Calculated properties

| crystal | symmetry | system | theory | remark | result |
|---|---|---|---|---|---|
| SrAu4Sb | F-43m | neutral B interstitial, 24-atom cell | GGA-PBEsol | - | density of states within about 0.4 eV of the Fermi level 0.291 states/eV per atom |
| Y3ScO | R-3m | N substituting for O, 1 in 7 | r²SCAN+rVV10 | - | density of states within about 0.4 eV of the Fermi level 1.175 states/eV per atom |
| Pd2Ag2Al | I4/mmm | neutral Ag vacancy, 25-atom cell | HSE | - | density of states within about 0.4 eV of the Fermi level 0.207 states/eV per atom |
| LaPt4Zn | Cmmm | - | GGA-PBEsol | - | density of states within about 0.4 eV of the Fermi level 0.427 states/eV per atom |
| PdZn8 | I4/mmm | neutral interstitial H atom (H_i), simulation box of 27 atoms | GAM | - | density of states within about 0.4 eV of the Fermi level 0.244 states/eV per atom |
| vanadyl molybdate | P4/n | Sb atom occupying a Mo lattice site (Sb_Mo), site fraction 1/4 | GGA-PBEsol | - | density of states within about 0.4 eV of the Fermi level 0.195 states/eV per atom; spin polarisation near the Fermi level 47.83 %; net spin moment of the cell 2.995 μB; largest spin moment on one atom 0.452 μB |
| MgRuSi4 | Fmmm | - | MN12-L | - | density of states within about 0.4 eV of the Fermi level 0.132 states/eV per atom |
| 4Hb-TaSe2 | P63/mmc | N substituting for Se (site 1 of 2), 1 in 24 | LDA | - | density of states within about 0.4 eV of the Fermi level 0.572 states/eV per atom |
| Zn3Al2Si3N8 | Pm | C atom occupying a N lattice site (C_N) (site 7 of 8), dopant: C, 12.5% | r²SCAN | - | density of states within about 0.4 eV of the Fermi level 0.123 states/eV per atom |
| TaNi | P4/mmm | neutral Ta-on-Ni antisite defect (Ta_Ni), simulation box of 32 atoms | r²SCAN | - | density of states within about 0.4 eV of the Fermi level 0.898 states/eV per atom |
| PdCu4Sb | F-43m | Li atom occupying a Cu lattice site (Li_Cu), site fraction 1/16 | GGA-PBEsol | - | density of states within about 0.4 eV of the Fermi level 0.415 states/eV per atom |
| NbMo3S4Se4 | - | Fe atom occupying a Mo lattice site (Fe_Mo) (next to 2 S and 4 Se) in a sheet, dopant: Fe, 16.7% | TASK | doubtful: the average over energy may be far from the value at the Fermi level itself, and can even change the other way | density of states within about 0.4 eV of the Fermi level 0.219 states/eV per atom |
| Ta2VMoC2 | P3m1 | - | HSE | - | density of states within about 0.4 eV of the Fermi level 0.340 states/eV per atom |
| Hf3NbTi2C6 | C2/m | - | GGA-PBEsol | - | density of states within about 0.4 eV of the Fermi level 0.208 states/eV per atom |
| RhPd2In4 | I4/mmm | neutral Rh-on-Pd antisite, 28-atom cell | r²SCAN+SOC | - | density of states within about 0.4 eV of the Fermi level 0.450 states/eV per atom |
| MgSc4Ag5 | P4/mmm | Y atom occupying a Sc lattice site (Y_Sc) (site 2 of 2), site fraction 1/16 | r²SCAN | - | density of states within about 0.4 eV of the Fermi level 0.743 states/eV per atom |
| TaW5Mo4 | P4/mmm | neutral Mo-on-W antisite defect (Mo_W) (site 3 of 3), simulation box of 40 atoms | r²SCAN | - | density of states within about 0.4 eV of the Fermi level 0.477 states/eV per atom |
| alpha-molybdenum diboride | - | Cu atom occupying a Mo lattice site (Cu_Mo), dopant: Cu, 25% | AM05 | - | density of states within about 0.4 eV of the Fermi level 0.435 states/eV per atom |
| Mn2Fe2NiPd2 | I4mm | - | r²SCAN-L | - | density of states within about 0.4 eV of the Fermi level 0.915 states/eV per atom; spin polarisation near the Fermi level 6.73 %; largest spin moment on one atom 3.271 μB |
| V13W3 | Amm2 | Ti atom occupying a W lattice site (Ti_W) (next to 12 V and 2 W), site fraction 1/6 | r²SCAN | - | density of states within about 0.4 eV of the Fermi level 1.411 states/eV per atom |
| Ba2LaIrO6 | R-3 | F atom occupying an O lattice site (F_O), site fraction 1/18 | GGA-PBEsol | - | density of states within about 0.4 eV of the Fermi level 0.423 states/eV per atom; spin polarisation near the Fermi level -48.29 %; net spin moment of the cell 4.997 μB; largest spin moment on one atom 0.876 μB |
| Ti3CrN4 | Pmmm | - | OFR2 | - | density of states within about 0.4 eV of the Fermi level 0.441 states/eV per atom; spin polarisation near the Fermi level 4.66 %; largest spin moment on one atom 2.267 μB |
| ScZnGe | P63/mmc | - | r²SCAN+SOC | - | density of states within about 0.4 eV of the Fermi level 0.210 states/eV per atom |
| HfPt4Se9Te | P3m1 | neutral Pt-site vacancy (V_Pt) (site 4 of 4), simulation box of 45 atoms | HSE06+D3(BJ) | - | density of states within about 0.4 eV of the Fermi level 0.230 states/eV per atom |